Cu_3 on θ-TaN(0001) terminated by 1 ML NH at the next N sites
functional: PBEsol
remark: an idealized termination; the same calculation in r2SCAN+rVV10 missed its lab check; reactions weren't searched for, so a lower one may exist
energy of a form that breaks surface bonds, relative to the lowest intact form: -0.22 eV